Simulation summary

Task: estimate the mBJ result for CdHgS2 in Pmc21.
Answer: calculated direct gap E_g,dir 1.599 eV